Simulation summary

PdCu3Ga8 [Pm-3m]
functional: r2SCAN
energy of formation: -0.19 eV/atom

Sr2PdO3 [Immm]
functional: r2SCAN
energy of formation: -2.29 eV/atom

La3Ni3Al [Cmcm]
functional: r²SCAN+rVV10
energy of formation: -0.36 eV/atom

Y6WO12 [R-3]
functional: HSEsol
energy of formation: -3.55 eV/atom
measured: formation enthalpy = -6694 kJ/mol, or -3.6515 eV/atom

SrTh3As4 [Pmmm]
functional: r²SCAN+rVV10
energy of formation: -1.60 eV/atom

AuZr15O32 [I-42m]
functional: r2SCAN
energy of formation: -3.42 eV/atom

V3Mn4Al [Pmmm]
functional: r2SCAN
energy of formation: -0.29 eV/atom

PbHfO3 [Pbam]
functional: HSE06
energy of formation: -2.57 eV/atom

Cu2HgSnTeSe3 [Cm]
functional: r²SCAN+rVV10
energy of formation: -0.27 eV/atom

NbNiGe [Pnma]
functional: PBEsol
energy of formation: -0.57 eV/atom

Zr4SiN2H [Cmcm]
functional: r2SCAN
energy of formation: -1.31 eV/atom

AgPSe [Pnma]
functional: r2SCAN
energy of formation: -0.08 eV/atom

CdNi7C32O32 [R3]
functional: r²SCAN+rVV10
energy of formation: -0.59 eV/atom

tetragonal yttrium dicarbide [I4/mmm]
functional: PBEsol
energy of formation: -0.22 eV/atom
measured: formation enthalpy = -26 kcal/mol (298.15 K)

cadmium metavanadate (CdV2O6) [Pnma]
functional: r2SCAN
energy of formation: -2.25 eV/atom

BaCd11 [I41/amd]
functional: r2SCAN
energy of formation: -0.20 eV/atom

CaGeN2 [I-42d]
functional: r2SCAN
energy of formation: -0.79 eV/atom

LaCu4Zn2 [I4/mmm]
functional: r²SCAN+rVV10
energy of formation: -0.20 eV/atom

ThCu2Sn2 [P4/nmm]
functional: r2SCAN
energy of formation: -0.37 eV/atom

ZnInAlO4 [Cmcm]
functional: r²SCANh
energy of formation: -2.27 eV/atom

Zr30Nb6C30N [P2/m], no spin
functional: r2SCAN
energy of formation: -0.92 eV/atom

Hg3BeTe4 [I-42m]
functional: r2SCAN
energy of formation: -0.25 eV/atom

Hf6BeSb2 [P-62m]
functional: r²SCAN+rVV10
energy of formation: -0.51 eV/atom

PbSnTe2 [P4/mmm]
functional: r2SCAN
energy of formation: -0.38 eV/atom

tetrataenite (FeNi)
functional: r2SCAN
energy of formation: -0.10 eV/atom

tetragonal pentavanadium trisilicide
functional: PBEsol
energy of formation: -0.64 eV/atom
measured: formation enthalpy = -395 kJ/mol

BaRhSn4 [Cmcm]
functional: r2SCAN
energy of formation: -0.51 eV/atom

MnCr2Se4 [C2/m]
functional: r2SCAN
energy of formation: -0.87 eV/atom

La2MgTe4 [I-42d]
functional: r²SCAN+rVV10
energy of formation: -1.55 eV/atom

Ti2Cr2C3 [R-3m]
functional: PBEsol
energy of formation: -0.53 eV/atom

Ca3Ag2Sn [Cmcm]
functional: r2SCAN
energy of formation: -0.44 eV/atom

MnCo3Al2 [P4/mmm]
functional: r2SCAN
energy of formation: -0.39 eV/atom